r2SCAN predicts that vacancy-assisted Cu migration in cobalt disilicide [Fm-3m, cubic] (Si sublattice, paired with V_Si, rich limits at the elemental references or the onset of spontaneous vacancy formation, other compounds not considered) (remark: this method missed its lab check; a structure wasn't relaxed in its final electronic state; diffusion in real samples may be far faster) has a Co-rich activation energy for diffusion via equilibrium vacancies of 3.04 eV and a Si-rich activation energy for diffusion via equilibrium vacancies of 3.66 eV.
RPBE on r²SCAN geometries predicts that vacancy-assisted Pt migration in titanium trialuminide [I4/mmm, tetragonal] (Al sublattice, paired with V_Al, rich limits at the elemental references or the onset of spontaneous vacancy formation, other compounds not considered) (remark: the same calculation in r2SCAN missed its lab check; an upper bound; diffusion in real samples may be far faster) has a Ti-rich activation energy for diffusion via equilibrium vacancies of 2.81 eV and an Al-rich activation energy for diffusion via equilibrium vacancies of 3.33 eV.
PBEsol on r²SCAN geometries predicts that Cu migration by the vacancy mechanism in Ir [Fm-3m] (on Ir's site, paired with a vacancy of Ir) (remark: the same calculation in r2SCAN missed its lab check on differences between solutes) has an intrinsic diffusion activation energy (equilibrium vacancies) of 4.31 eV and a Q at fixed vacancy concentration of 2.47 eV.
PBEsol on r²SCAN geometries gives vacancy-assisted Ni migration in titanium disilicide [Fddd, orthorhombic] (Si sublattice, paired with V_Si, lattice parameters a < b < c, rich limits at the elemental references or the onset of spontaneous vacancy formation, other compounds not considered) (remark: the same calculation in r2SCAN missed its lab check; diffusion in real samples may be far faster) a Ti-rich activation energy for diffusion via equilibrium vacancies of 2.31 eV and a Si-rich activation energy for diffusion via equilibrium vacancies of 3.31 eV.
optB86b-vdW on r²SCAN geometries gives vacancy-assisted Ti migration in ditungsten carbide [P-31m, trigonal] (W sublattice, paired with V_W, rich limits at the elemental references or the onset of spontaneous vacancy formation, other compounds not considered) (remark: the same calculation in r2SCAN missed its lab check; diffusion in real samples may be far faster) a W-rich activation energy for diffusion via equilibrium vacancies of 4.64 eV and a C-rich activation energy for diffusion via equilibrium vacancies of 4.57 eV.
r2SCAN gives vacancy-assisted Ti migration in zirconium nitride [Fm-3m, cubic] (Zr sublattice, paired with V_Zr, rich limits at the elemental references or the onset of spontaneous vacancy formation, other compounds not considered) (remark: this method missed its lab check; diffusion in real samples may be far faster) a Zr-rich activation energy for diffusion via equilibrium vacancies of 6.05 eV and a N-rich activation energy for diffusion via equilibrium vacancies of 3.84 eV.
optB86b-vdW on r²SCAN geometries gives vacancy-assisted Cu migration in tungsten carbide [P-6m2, hexagonal] (C sublattice, paired with V_C, rich limits at the elemental references or the onset of spontaneous vacancy formation, other compounds not considered) (remark: the same calculation in r2SCAN missed its lab check; diffusion in real samples may be far faster) a W-rich activation energy for diffusion via equilibrium vacancies of 4.37 eV and a C-rich activation energy for diffusion via equilibrium vacancies of 4.87 eV.
RPBE on r²SCAN geometries gives vacancy-assisted Cu migration in zirconium carbide [Fm-3m, cubic] (Zr sublattice, paired with V_Zr, rich limits at the elemental references or the onset of spontaneous vacancy formation, other compounds not considered) (remark: the same calculation in r2SCAN missed its lab check; a lower path may be missing; diffusion in real samples may be far faster) a Zr-rich activation energy for diffusion via equilibrium vacancies of 7.09 eV and a C-rich activation energy for diffusion via equilibrium vacancies of 6.21 eV.
optB86b-vdW on r²SCAN geometries gives Mg migration by the vacancy mechanism in CuAl2 [I4/mcm] (on Al's site, paired with a vacancy of Al, rich limits set by the pure elements or spontaneous vacancies, ignoring other compounds) (remark: the same calculation in r2SCAN missed its lab check; an upper bound; diffusion in real samples may be far faster) a Cu-rich activation energy for diffusion via equilibrium vacancies of 1.60 eV and an Al-rich activation energy for diffusion via equilibrium vacancies of 1.84 eV.
r2SCAN predicts that vacancy-assisted Na migration in tantalum [Im-3m, cubic] (Ta-site substitutional–vacancy pair, vacancy also on the Ta site) (remark: this method missed its lab check on differences between solutes) has an intrinsic diffusion activation energy (equilibrium vacancies) of 3.48 eV and a Q at fixed vacancy concentration of 0.31 eV.
PBEsol on r²SCAN geometries predicts that vacancy-assisted Si migration in dititanium nitride [P4$_{2}$/mnm, tetragonal] (Ti sublattice, paired with V_Ti, rich limits at the elemental references or the onset of spontaneous vacancy formation, other compounds not considered) (remark: the same calculation in r2SCAN missed its lab check; diffusion in real samples may be far faster) has a Ti-rich activation energy for diffusion via equilibrium vacancies of 5.86 eV and a N-rich activation energy for diffusion via equilibrium vacancies of 3.65 eV.
RPBE on r²SCAN geometries gives vacancy-assisted Li migration in ruthenium [P6$_{3}$/mmc, hexagonal] (Ru-site substitutional–vacancy pair, vacancy also on the Ru site) (remark: the same calculation in r2SCAN missed its lab check on differences between solutes) an intrinsic diffusion activation energy (equilibrium vacancies) of 4.25 eV and a Q at fixed vacancy concentration of 1.60 eV.
PBEsol on r²SCAN geometries predicts that vacancy-assisted Hf migration in molybdenum [Im-3m, cubic] (Mo-site substitutional–vacancy pair, vacancy also on the Mo site) (remark: the same calculation in r2SCAN missed its lab check on differences between solutes) has an intrinsic diffusion activation energy (equilibrium vacancies) of 4.22 eV and a Q at fixed vacancy concentration of 1.24 eV.
optB86b-vdW on r²SCAN geometries predicts that Al migration by the vacancy mechanism in Os [P63/mmc] (on Os's site, paired with a vacancy of Os) (remark: the same calculation in r2SCAN missed its lab check on differences between solutes) has an intrinsic diffusion activation energy (equilibrium vacancies) of 5.86 eV and a Q at fixed vacancy concentration of 2.56 eV.
optB86b-vdW on r²SCAN geometries predicts that vacancy-assisted Ta migration in zirconium [P6$_{3}$/mmc, hexagonal] (Zr-site substitutional–vacancy pair, vacancy also on the Zr site) (remark: the same calculation in r2SCAN missed its lab check on differences between solutes) has an intrinsic diffusion activation energy (equilibrium vacancies) of 2.94 eV and a Q at fixed vacancy concentration of 0.77 eV.
RPBE on r²SCAN geometries predicts that vacancy-assisted Cu migration in titanium silicon carbide [P6$_{3}$/mmc, hexagonal] (Si-site substitutional–vacancy pair, vacancy also on the Si site) (remark: the same calculation in r2SCAN missed its lab check; diffusion in real samples may be far faster) has a diffusion activation energy at the equilibrium vacancy concentration, bulk Si reference of 2.74 eV.